DFT results

MgLiKTe₂ (#119) | r²SCAN | density-of-states mass of the electrons: 0.43 mₑ | density-of-states mass of the holes: 2.25 mₑ | mean hole mass in r2SCAN: 0.75 mₑ | electrons' least distance to the next band, among the states near their edge: 0.42 eV | electron mass in the lightest direction: 0.29 mₑ | electron mass in the heaviest direction: 0.41 mₑ